Simulation summary

CaLaNO in R3m
functional: DD-RSH-CAM
computed band gap: 3.52 eV

orthorhombic Cd2HgS2Te in Imm2, under biaxial strain of -1.5% in the (010) plane
functional: B1WC
computed smallest direct gap: 0.828 eV

Sr2CdO3 in I4/mmm, at 4 GPa
functional: DFT (r2SCAN)
remark: without LO-TO splitting
highest zone-center phonon: 502 cm-1

cubic LiZrPdIn in F-43m
functional: SevenNet-l3i5 (machine-learned potential)
volume: 17.6 Å³/atom

tetragonal YGaAl2N4 in P-42m, at the lattice parameters of InGaAl2N4
functional: DFT-PBEsol
mean distance to the nearest neighbour: 1.940 Å
mean distance from the Y site to its 4 nearest neighbours: 2.145 Å

cubic Ir2AlSi in Fm-3m
functional: DFT (r2SCAN)
formation energy: -0.58 eV/atom

rhombohedral Ba2IrCu in R3m, under an applied pressure of 2 GPa
functional: hybrid DFT (HSE06)
volume: 32.7 Å³/atom

tetragonal Ag2WS4 in I-42m
functional: r2SCAN+rVV10
density: 5.227 g/cm³
mean distance to the nearest neighbour: 2.318 Å
lattice constant a: 5.911 Å
lattice constant c: 9.598 Å
mean distance from the S site to its 3 nearest neighbours: 2.426 Å

tetragonal CuSbAs2 in I-42d
functional: DFT (r2SCAN)
lowest optical phonon at the zone centre (negative if imaginary): 65.03 cm⁻¹

tetragonal HfTiN2O in I4mm, under biaxial strain of -0.8% in the (110) plane
functional: PET-OMAD-S (machine-learned potential)
volume: 15.3 Å³/atom

orthorhombic La4Pd2Zn3Ag3 in Fmm2
functional: hybrid DFT (HSE06)
density of states within about 0.4 eV of the Fermi level: 0.587 states/eV per atom

AuCd-type MoPt, [001] axis strained uniaxially by -1%
functional: MEAM (force field)
volume: 14.7 Å³/atom

orthorhombic Hg4BrCl5I2 in Fmm2
functional: GW (G0W0@r2SCAN)
computed band gap: 2.48 eV

tetragonal Zr4W in I4/m, at the lattice parameters of Ti4W
functional: PET-OMat-S (machine-learned potential)
lowest optical phonon at the zone centre (negative if imaginary): 129.1 cm⁻¹

SrCdSn2O6 in R3
functional: MACE-MPA-0 (machine-learned potential)
shear modulus (Hill average): 62.97 GPa
Young's modulus (Hill average): 163.2 GPa
elastic constant C11: 250.3 GPa
elastic constant C12: 114.5 GPa
elastic constant C13: 81.96 GPa
elastic constant C33: 175.0 GPa

tetragonal Ba2HfZrO6 in P4/mmm
functional: PET-OMat-S (machine-learned potential)
mean lattice thermal conductivity at 300 K: 5.882 W/(m K)
lattice thermal conductivity across the c axis at 300 K: 5.605 W/(m K)
lattice thermal conductivity along the c axis at 300 K: 6.436 W/(m K)
mean lattice thermal conductivity at 300 K with a single isotope of each element: 5.908 W/(m K)

Ba3In4O9 in R3
functional: mBEEF
electron effective mass: 0.29 m_e

rhombohedral BaHfS3 in R-3c
functional: MACE-MPA-0 (machine-learned potential)
elastic constant C11: 86.98 GPa
elastic constant C12: 88.18 GPa
elastic constant C13: 47.90 GPa
elastic constant C33: 103.1 GPa
elastic constant C44: -28.63 GPa

Y2Hf2O7 in C2/m
functional: DSH
computed smallest direct gap: 7.606 eV

rhombohedral PdCu in R-3m, at the lattice parameters of PdAg
functional: r2SCAN+D3(BJ)-ATM
density of states within about 0.2 eV of the Fermi level: 0.517 states/eV per atom
mean Fermi velocity: 6.064 10⁵ m/s
Drude plasma energy (mean over directions): 6.112 eV
Drude plasma energy (in the basal plane): 6.293 eV
Drude plasma energy (along c): 5.734 eV
resistivity times mean free path, ρλ (mean over directions): 9.042 10⁻¹⁶ Ω m²

HfSnPtSe6 in R3
functional: HSE06+D3(BJ)
remark: without LO-TO splitting
highest zone-center phonon: 242 cm-1

orthorhombic Zn2OS in Pmmn
functional: evGW@r2SCAN
computed band gap: 2.66 eV
expt.: ZnO0.5S0.5 (alloy): band gap 2.6 eV (film)

trigonal SrCa2As2 in P-3m1, at the lattice parameters of SrCa2P2
functional: DD-RSH-CAM
computed smallest direct gap: 2.794 eV

tetragonal HfAl2Si in I4/mmm
functional: SevenNet-l3i5 (machine-learned potential)
formation energy: -0.42 eV/atom

YTiInGa in F-43m
functional: SOGGA
remark: not the ground state
volume: 20.2 Å³/atom

rhombohedral CaAl2ZrO6 in R3
functional: DFT-PBEsol
elastic constant C13: 74.99 GPa
elastic constant C33: 227.0 GPa
elastic constant C44: 88.74 GPa
Poisson's ratio (Hill average): 0.258
longitudinal speed of sound in a polycrystal: 7.983 km/s
transverse speed of sound in a polycrystal: 4.562 km/s

CdCu6In in P-6m2
functional: DFT (r2SCAN)
remark: doubtful
density of states within about 0.2 eV of the Fermi level: 0.304 states/eV per atom

cubic Rb2LiSb in F-43m
functional: optB88-vdW
formation energy: -0.43 eV/atom

trigonal BaVSbO6 in P312
functional: DFT (r2SCAN)
formation energy: -2.37 eV/atom

tetragonal Ir3Zn in P4/mmm
functional: DFT (r2SCAN)
volume: 14.0 Å³/atom

orthorhombic ZrGeO4 in Cmmm, -2.25% biaxial strain in (010), no Poisson relaxation
functional: mBEEF
energy relative to the unstrained cell: 29.52 meV/atom
mean in-plane stress, positive in tension: -16.71 GPa

tetragonal Ti3Cu2Pd in P4/mmm
functional: r2SCAN-L
density of states within about 0.2 eV of the Fermi level: 1.360 states/eV per atom